r²SCAN+rVV10 run on Re_W–H_ad complex in free-standing monolayer 2H-WSe2 (remark: the same atoms are lower as another defect; a lower bound, as the guest's own compounds aren't counted; not checked against measurements) finished: E^f[X⁰] in the W-rich limit, with μ(Re) from hcp Re and μ(H) from H2(g) = 2.56 eV, E^f[X⁰] in the Se-rich limit, with μ(Re) from hcp Re and μ(H) from H2(g) = 0.94 eV
rev-vdW-DF2 run on (Sn_MoV_S) pair in suspended monolayer 2H-MoS2 (remark: not checked against measurements) finished: formation energy when neutral (from α-Sn, bcc Mo and α-S) = 6.90 eV